Computed values

Si(100)-(2×1), with one Br on each dimer atom, one impact of a neutral 50 eV Ar atom, incident at 75° from the normal, on a line that passes 1.18 Å from Br 2.1 Å above the top and 0.66 Å from Br 2.1 Å above the top, slab at 0 K; r²SCAN molecular dynamics (remark: one trajectory, not a mean); greatest depth of the Ar (below the host's highest atom, negative above it): -3.27 Å; closest approach of the projectile to any Br atom: 1.85 Å; greatest recoil energy of any of the slab's Si atoms: 1.02 eV; greatest recoil energy of any of the slab's Br atoms: 2.88 eV
adsorbate-free W(110), one impact of a neutral 50 eV Ar atom, 0 K slab, normal-incidence trajectory whose line lies 1.57 Å and 1.69 Å from two W atoms at the top; PBEsol molecular dynamics (remark: not checked against measurements; one trajectory, not a mean); greatest depth of the Ar (below the host's highest atom, negative above it): 0.81 Å; greatest recoil energy of any of the slab's atoms: 15.38 eV